Calculated properties

crystal; space group; functional; largest ω_LO among the polar modes [cm-1]
monoclinic Ca3MgSi2O8 (tricalcium magnesium disilicate); P2_1/c; r2SCAN meta-GGA; 1075
tetragonal ordered Sr0.8Ca0.2S; I4/mmm; r2SCAN and r2SCAN+rVV10; 322
Cu2MgGeTe4; I-42m; r2SCAN and r2SCAN+rVV10; 274
triclinic ZnIn3AsSe4; P1; r2SCAN and r2SCAN+rVV10; 245
beta-potassium carbonate; C2/c; r2SCAN meta-GGA; 1513
Ba3B6O11F2; P21; r2SCAN meta-GGA; 1411
Bi14WO24; P1; r2SCAN meta-GGA; 935
cubic Ba2ErSbO6; Fm-3m; r2SCAN meta-GGA; 711